DFT results

| Compound | Symmetry | Theory | Remark | Formation energy [eV per atom] | expt. |
|---|---|---|---|---|---|
| Mg6S5Te | P3m1 | PET-OMat-S (machine-learned potential) | - | -1.30 | - |
| Sc₂SeTe₂ | R3m, #160 | PET-OMAD-S+D3(BJ) (machine-learned potential) | - | -1.34 | - |
| MnHf₃O₄F₆ | Fm3̄m, #225 | PBE+U | - | -3.78 | - |
| caesium bromide | F4̄3m, #216 | PBEsol | - | -1.81 | CsBr (Pm-3m): formation enthalpy -405.8 kJ/mol (298 K) |
| Hf₈Al₂C₃N₃ | P3̄m1, #164 | PW91 | doubtful: it includes the strain energy of another functional's geometry | -1.19 | - |
| WSnTe4 | P3m1 | r2SCAN | doubtful: it includes the strain energy of another functional's geometry | 0.13 | - |
| Ge3Sn2C3 | P3m1 | PBEsol | - | 0.74 | - |
| SrMgNb₂O₆ | P4/mmm, #123 | MACE-MPA-0 (machine-learned potential) | - | -2.57 | - |
| PbLaScO4 | I4mm | SevenNet-0+D3(BJ) (machine-learned potential) | - | -2.87 | - |
| BaSrZr2O6 | Amm2 | PBE | - | -3.29 | - |
| NaScPd6O8 | Pm-3 | PBEsol | - | -1.16 | - |
| Y2GaInN4 | Cm | PET-OMAD-S+D3(BJ) (machine-learned potential) | - | -0.99 | - |
| SnMo2ReS8 | P-6m2 | PBE+D3(BJ) | - | -0.58 | - |
| NaLaSn₂S₆ | P4/mmm, #123 | PBEsol | - | -0.81 | - |
| 2H-TaSe2 | P63/mmc | LDA | doubtful: it includes the strain energy of another functional's geometry | -0.83 | - |
| ScGaN₂ | P3m1, #156 | revPBE | - | -1.10 | - |
| NaBiTe₂ | R3̄m, #166 | r2SCAN | - | -0.65 | - |
| In2S3 | R-3m | PBE+rVV10L | doubtful: it includes the strain energy of another functional's geometry | -0.58 | In2S3 (I41/amd): formation enthalpy -85 kcal/mol (298 K) |
| KYZr2O6 | P4/mmm | PBEsol | - | -3.15 | - |
| MgCoO₂ | P3m1, #156 | PBEsol | not the ground state | -1.64 | - |
| Ga₄ISe₂S | Cm, #8 | LDA | doubtful: it relaxed to a cell whose proportions differ from the given one's by over 8% | -0.38 | - |
| TaZrN2 | P-6m2 | PBE | - | -1.24 | - |
| Ta3NbC4 | Cmmm | PBE | - | -0.64 | - |
| lutetium orthotantalate | P2/c, #13 | MACE-MPA-0+D3(BJ) (machine-learned potential) | - | -3.52 | - |